Crystal  Space group  Case  Method  Result
C14 TiZn2  #194  (10-10) slab, half a layer of Zn termination above 2 Zn and Ti2Zn  r2SCAN meta-GGA  local moment on the titanium atoms nearest the surface 1.14 Bohr magnetons
Sr2MgRhO6  #87  (101) slab, half a layer of Mg termination above O, from the bulk band edges  HSE06 hybrid DFT  VBM depth below vacuum 5.02 eV